Computed values

non-crystalline InGaZnO4, O atom (bonded to 3 In and 1 Zn; 2.41 Å from the defect) at interstitial H (charge -1; as H on metal; nearest metals Zn at 1.6 Å, Zn at 1.8 Å, In at 2.7 Å, In at 2.7 Å and Zn at 3.2 Å) | LAK on r2SCAN geometries (remark: such values missed their lab check; a learned potential made the glass; usually not the lowest form at this charge; includes a lasting rearrangement of the glass) | ¹⁷O C_Q 2.80 MHz